r2SCAN gives Pt5Mg (space group P4/mmm, #123) (remark: without LO-TO splitting) a top zone-centre optical mode of 301 cm^-1.